DFT results

formula, symmetry, functional, result
LiSbS, No. 129, HSE06+D3, theoretical band gap 0.00 eV
La₄PdCu₃, No. 6, DFT-LDA, enthalpy of formation -0.28 eV/atom
Mn₃Pt(101̄0) slab, No. 194, r2SCAN meta-GGA, surface energy γ 1.73 J/m2
GaAlN2, P3m1, r2SCAN meta-GGA, net magnetic moment μ 0.00 μ_B/atom